Simulation summary

a-InGaZnO₄ model prepared by cooling at 270 K/ps, O atom (bonded to 2 Ga and 1 Zn; 2.20 Å from the defect) at interstitial H (charge -1; as a hydroxyl; nearest metals Zn at 2.4 Å, Zn at 2.5 Å, In at 2.7 Å, In at 2.8 Å and Ga at 3.2 Å) by DFT-r2SCAN (remark: such values missed their lab check; a learned potential made the glass; metals trap two of the electrons, and in HSE06 such forms are almost never as stable as charge +1) -> NQCC C_Q for ¹⁷O -4.76 MHz, asymmetry parameter of the nuclear quadrupole interaction 0.54
amorphous In-Ga-Zn oxide (In:Ga:Zn = 2:2:1), O atom (bonded to 2 In and 1 Ga at 1.80 to 2.15 Å), defect-free, quenched sample 6 by HSE06 on r²SCAN geometries (remark: such values missed their lab check; a learned potential made the glass) -> NQCC C_Q for ¹⁷O 5.56 MHz
amorphous In-Ga-Zn oxide (In:Ga:Zn = 1:1:2), O atom (bonded to 2 In and 2 Zn; 2.89 Å from the defect) at interstitial H (charge -1; as a hydroxyl; nearest metals Zn at 2.3 Å, Zn at 2.5 Å, Zn at 2.6 Å, In at 2.9 Å and Zn at 2.9 Å) by LAK on r²SCAN geometries (remark: such values missed their lab check; a learned potential made the glass; it may ionize in a larger cell; metals trap two of the electrons, and in HSE06 such forms are almost never as stable as charge +1; includes a lasting rearrangement of the glass) -> NQCC C_Q for ¹⁷O -1.82 MHz
amorphous In2O3, O atom (bonded to 4 In; 3.24 Å from the defect) at an O vacancy (charge 0; the missing O was bonded to 4 In; nearest metals In at 1.6 Å, In at 2.1 Å, In at 2.1 Å and In at 2.7 Å) by HSE06 on r²SCAN geometries (remark: such values missed their lab check; a learned potential made the glass; it may ionize in a larger cell) -> NQCC C_Q for ¹⁷O -3.36 MHz